BaBF5 (Pmn21) by DFT (PBEsol) => volume 13.5 Å³ per atom
Bi3TaO7 (C222_1, no. 20), substitutional Mo impurity at the Ta site (Mo_Ta), sublattice concentration 1/4 by SOGGA (remark: doubtful: differences from other cells or methods may come from unequal k-meshes, smearings or other settings) => max. atomic spin moment ms 0.700 μ_B
MnIr3 (P-6m2), Cu substituting for Mn, 1 in 9 by DFT (PBEsol) => substitution energy 1.56 eV
NbVW2 (F-43m, no. 216) by r2SCAN-L => electronic DOS in a window of about ±0.4 eV centered on the Fermi energy 0.901 states/eV per atom
Cs4Pb4I7Cl5 (Pm, no. 6) by r2SCAN meta-GGA (remark: doubtful) => hole effective mass mh* harmonically averaged over directions 1.434 m₀
La2Ir4CoAs3 (P-4m2, no. 115), neutral Ir monovacancy (V_Ir) (site 2 of 3), 30-atom supercell, referenced to the pure elements by r2SCAN+rVV10 (remark: doubtful: it includes the strain energy of another functional's geometry) => E_form 0.67 eV
Ti8AlGa5 (C2/m) by HSE06 hybrid DFT => electronic DOS in a window of about ±0.4 eV centered on the Fermi energy 0.365 states/eV per atom, ΔH_mix relative to Ti4Al3 (P6/mmm) and Ti4Ga3 (P6/mmm) -5.037 meV per atom
β-MgMoO4, substitutional Ga impurity at the Mg site (Ga_Mg) (site 2 of 2), 12.5% Ga doping by HSE06 hybrid DFT (remark: doubtful: differences from other cells or methods may come from unequal k-meshes, smearings or other settings) => max. atomic spin moment ms 0.481 μ_B
CoPdNi2 (R3m), (11-20) surface, 7.7 Å film by HSE06 hybrid DFT (remark: doubtful: the run may have ended in a false, metastable or unconverged electronic or spin state) => work function φ 4.34 eV
hexagonal InGaO3 (P6_3/mmc, no. 194), substitutional Ru impurity at the Ga site (Ru_Ga), sublattice concentration 1/6 by AM05 (remark: doubtful) => computed largest eigenvalue gap in the neighborhood of the Fermi level 0.985 eV; vs expt.: undoped InGaO3 (β-Ga2O3 type, C2/m): band gap = 3.3 eV (approximate)
Ag2Nb3Se6Te (Amm2, no. 38), (010) face, 5.1-Å-thick slab by DFT (PBEsol) => surface formation energy 1.00 J/m2
Mn2Pd4InSn (R-3m, no. 166), neutral In monovacancy (V_In), supercell of 32 atoms by SCAN+rVV10 => electronic DOS in a window of about ±0.4 eV centered on the Fermi energy 0.421 states/eV per atom, degree of spin polarisation around EF -9.03 %, max. atomic spin moment ms 4.194 μ_B
Zr2Nb2CN3 (R3m, no. 160) by HSE06 hybrid DFT => computed band-gap energy 0.00 eV
La3TaO7 (P-1, no. 2) by r2SCAN0 => computed largest eigenvalue gap in the neighborhood of the Fermi level 6.341 eV, computed highest occupied to lowest unoccupied eigenvalue gap 6.341 eV; vs expt.: La3TaO7 (orthorhombic weberite, Cmcm): band gap = 4.6 eV
Mg3SiO (Imma, no. 74) by DFT (PBEsol) => volume 14.7 Å³ per atom
ZrWGe (Pnma), (001) surface, 12.4 Å film by r2SCAN meta-GGA => electronic DOS in a window of about ±0.2 eV centered on the Fermi energy 0.547 states/eV per atom
Sc2HfZr4Ti (P4/mmm, no. 123) by r2SCAN+D3(BJ)-ATM => electronic DOS in a window of about ±0.4 eV centered on the Fermi energy 1.385 states/eV per atom
Zr2Ru12Si7 (P-6), neutral Ru vacancy (5-fold site), 42-atom cell by r2SCAN meta-GGA => mean outward NN displacement Δr around the defect -0.019 Å, maximum host-atom displacement 0.188 Å
Co5CuGa4 (P4/mmm, no. 123), (101) face, 11.1-Å-thick slab by r2SCAN+rVV10 (remark: doubtful: it includes the strain energy of another functional's geometry) => surface formation energy 2.27 J/m2
MnBiS2Br (C2/m, no. 12), (100) face, 6.2-Å-thick slab by DFT (PBEsol) (remark: not the ground state) => net magnetic moment μ 0.93 μ_B/atom
Nb7Pt (R-3m, no. 166) by HSE06 hybrid DFT => electronic DOS in a window of about ±0.4 eV centered on the Fermi energy 0.592 states/eV per atom
InGaAsSb (P4mm, no. 99) by BEEF-vdW => electronic DOS in a window of about ±0.4 eV centered on the Fermi energy 0.398 states/eV per atom
LiBa4Ta3O12 (Im-3m, no. 229), neutral Ba monovacancy (V_Ba), 40-atom supercell, referenced to the pure elements by r2SCAN+D3(BJ)-ATM => E_form 9.90 eV
Mn5Fe2 (C2/c, no. 15), (001) face, 12.5-Å-thick slab by DFT (PBEsol) (remark: doubtful) => electronic DOS in a window of about ±0.2 eV centered on the Fermi energy 1.226 states/eV per atom, degree of spin polarisation around EF 1.61 %, max. atomic spin moment ms 2.925 μ_B
Fe12Si3Ge (Pm-3m, no. 221) by MS2 => computed band-gap energy 0.00 eV
Mg5Ag6Al (C2/m, no. 12), neutral antisite Mg on the Ag sublattice (Mg_Ag) (next to 6 Ag, 2 Al and 6 Mg), 24-atom supercell, referenced to the pure elements by DFT (PBEsol) => E_form 0.55 eV
Ta5B2P (Fmmm, no. 69), substitutional Sn impurity at the Ta site (Sn_Ta) (4-fold site), sublattice concentration 1/20 by DFT-LDA (remark: doubtful: it includes the strain energy of another functional's geometry) => substitution energy 3.94 eV
MgCdZn4S6 (Cm) by r2SCAN meta-GGA => volume 20.9 Å³ per atom
Co3Ni (Pmmn) by PBEsol+DMFT => largest lasting magnetic moment of any d shell in the paramagnetic regime 0.896 μ_B, largest unscreened (instantaneous) d-shell local moment 1.646 μ_B, quasiparticle mass enhancement 2.380
MgPt3 (Cmmm, no. 65), substitutional Ag impurity at the Pt site (Ag_Pt) (next to 4 Mg and 8 Pt), 4.17% Ag doping by HSE06 hybrid DFT => electronic DOS in a window of about ±0.4 eV centered on the Fermi energy 0.494 states/eV per atom
HgZnSeTe (P1), neutral Zn vacancy (next to 2 Se and 2 Te), 32-atom cell, from the pure elements by r2SCAN meta-GGA => E_form 2.77 eV
Yb2SnGe2 (P4/mbm, no. 127), substitutional Zn impurity at the Ge site (Zn_Ge), sublattice concentration 1/12 by r2SCAN meta-GGA => substitution energy 0.48 eV